Task: estimate the r²SCAN+rVV10//rev-vdW-DF2 result for the reaction Ir(EtCp)(CO)2* → Ir(EtCp)(CO)* + CO* on Ir(111) precovered with 5.6 CO per nm² (1.61 nm² cell) (remark: the same calculation in rev-vdW-DF2 missed its lab check on clean surfaces' barriers; any barrier to entering the layer is left out; the top lies below the separated reactants or products).
Answer: TS energy vs. gas-phase reactant -3.25 eV

Task: estimate the optB88-vdW//rev-vdW-DF2 result for SiH4* dissociation to SiH3* + H* on F/Rh(111) with 11.9 F atoms/nm² (supercell area of 1.01 nm²) (remark: the same calculation in rev-vdW-DF2 missed its lab check on clean surfaces' barriers).
Answer: TS energy vs. gas-phase reactant -0.10 eV

Q: What does r²SCAN+rVV10//rev-vdW-DF2 give for CH3CH(CH3)OH* → CH3CH(CH2)OH* + H* on Ru(0001) precovered with 9.8 CO/nm² (supercell area of 1.02 nm²) (remark: the same calculation in rev-vdW-DF2 missed its lab check on clean surfaces' barriers; any barrier to entering the layer is left out)?
A: The TS energy vs. gas-phase reactant is -0.25 eV.

Task: estimate the rev-vdW-DF2 result for H2(a) → 2 H(a) over Mo(110) predosed with F to 10.7 atoms/nm² (supercell area of 1.12 nm²) (remark: this method missed its lab check on clean surfaces' barriers; the layer has a lower arrangement that the search missed; any barrier to entering the layer is left out).
Answer: TS energy vs. gas-phase reactant -0.01 eV